Computed values

Crystal; System; Theory; Remark; Result
hydroxyl-terminated monoclinic HfO2 (-111) (terminal OH: 2.3 nm⁻², bridging OH: 2.3 nm⁻², H2O: 2.3 nm⁻²); "N atom (in C6H18N3Zr; bonded to 2 C and Zr; one of 2 alike) of the adsorbed product of the step O-H* + Zr(NMe2)4 → O-Zr(NMe2)3* + HNMe2, coverage 0.76 per nm²"; HSE06 ΔSCF on r2SCAN+rVV10 geometries; "its lab check passed, but had no case like this; the product may have lower forms"; core-level N 1s binding energy (from the vacuum level of the adsorbate-free surface, calibrated to one measured line) 402.56 eV
OH-terminated m-ZrO2(-111) (4.5 bridging OH nm⁻²); "N atom (bonded to 2 C and Ta; one of 5 alike) of intact adsorbed Ta(NMe2)5, coverage 0.75 per nm²"; HSE06 ΔSCF on r2SCAN+rVV10 geometries; "its lab check passed, but had no case like this; at best metastable, as a reacted form is lower; a bond of the surface opens"; core-level N 1s binding energy (from the vacuum level of the adsorbate-free surface, calibrated to one measured line) 401.67 eV
β-Si3N4(0001) surface with 6.0 NH2 and 6.0 NH groups per nm²; "N atom (in a molecule with no bond to the surface; bonded to 2 C and Si; accepting an H bond from N; one of 3 alike) of intact adsorbed SiH(NMe2)3, coverage 0.67 per nm²"; HSE06 ΔSCF on r2SCAN+rVV10 geometries; its lab check passed, but had no case like this; "core-level N 1s binding energy (from the vacuum level of the adsorbate-free surface, calibrated to one measured line) 403.21 eV; core-level N 1s binding-energy shift (relative to the substrate's own line) 2.78 eV"
bare Cu2O(111); "N atom (in C8H21N2Si; bonded to 2 C and Si) of reacted SiH2(NEt2)2 (split into C8H21N2Si (on Cu and O) and H (on Cu)), coverage 0.81 per nm²"; HSE06 ΔSCF on r2SCAN+rVV10 geometries; "its lab check passed, but had no case like this; another termination may be more stable; the surface is metastable, as it has a lower form; includes a rearrangement of the slab; other products may be lower"; core-level N 1s binding energy (from the vacuum level of the adsorbate-free surface, calibrated to one measured line) 404.00 eV